DFT results

At the DFT-PBEsol level, Mg2Pb2SSe3 (P3m1) shows a mean electronic dielectric constant ε_∞ of 6.623 and an orientationally averaged refractive index in the long-wavelength limit of 2.574.

At the DFT-r2SCAN level, Y4In2O9 (Cm, no. 8) (remark: doubtful: the cell and its end members may not have kept one structure) shows an Y2O3–In2O3 mixing energy (C2/m endmembers as reference) of 35.42 meV/atom.